DFT-r2SCAN gives ScHf₃C₄ (Pm3̄m) a total magnetic moment per atom of 0.0 μ_B/atom.
r²SCAN+rVV10 gives KH₂SI (Pmma) a total magnetic moment per atom of 0.0 μ_B/atom.